DFT results

single In atom adsorbed at an A-type, square-microfaceted step of Ni(111)
functional: RPBE
remark: the same calculation in r2SCAN+rVV10 missed its lab check on metal adatoms
adsorption energy at the step foot, relative to the free atom (negative = bound): -3.137 eV

single Pd adatom at a close-packed step of Pt(100)
functional: RPBE
remark: the same calculation in r2SCAN+rVV10 missed its lab check on metal adatoms
adsorption energy at the step foot, relative to the free atom (negative = bound): -3.156 eV